Computed values

## monoclinic Cd3Hg2Se2Te3 (space group Cm), (010) surface, thickness t = 6.7 Å
r2SCAN meta-GGA results
surface energy γ: 0.2 J/m²